DFT results

Formula  Space group  System  Method  Result
MoW$_{2}$Ta  Fm-3m, cubic  neutral Ta vacancy (V$_{Ta}$), 32 atoms per supercell, pure elements as reference  SevenNet-l3i5 (machine-learned potential)  defect formation energy 3.10 eV
HfNiAs$_{2}$  -  (100)-oriented slab, approximately 10 Å thick, indexed in the unit cell of the ordered structure  DFT (PBEsol)  electronic density of states near the Fermi level (within about 0.2 eV) 0.706 states/eV per atom